Crystal & Space group & Method & Result \\
\hline
tetragonal Lu$_{2}$Ru$_{3}$Si$_{5}$ & P4/mnc & DFT (r2SCAN) & average QTAIM atomic volume of Lu 14.0 Å³; average QTAIM atomic volume of Ru 18.0 Å³; average QTAIM atomic volume of Si 14.7 Å³ \\
monoclinic TiCr$_{2}$P$_{3}$ & Pm & DFT (r2SCAN) & average QTAIM atomic volume of Ti 9.5 Å³; average QTAIM atomic volume of Cr 10.1 Å³; average QTAIM atomic volume of P 20.0 Å³ \\